Calculated properties

Compound  Theory  Remark  log10(k∞/s⁻¹) at 200 °C  log10(k∞/s⁻¹) at 300 °C  log10(k∞/s⁻¹) at 400 °C
gas-phase reaction La(iPr)3 → LaH(iPr)2 + propene  transition-state theory on ωB97M-V//PBE0-D3(BJ)  not checked against measurements; the saddle lies below the separated products  5.8  7.2  8.1
the gas-phase reaction Se(tBu)2 → SeH(tBu) + Me2C=CH2  transition-state theory on ωB97M-V//PBE0-D3(BJ)  not checked against measurements  -10.8  -6.4  -3.2
gas-phase reaction BiH2(NEtMe) → BiH2(NHMe) + C2H4  transition-state theory on ωB97M(2)//PBE0-D3(BJ)  not checked against measurements  -14.9  -10.0  -6.5
the gas-phase reaction ZnCl(NHMe) → ZnHCl + HN=CH2  transition-state theory on ωB97M(2)//PBE0-D3(BJ)  not checked against measurements  -8.3  -4.6  -2.0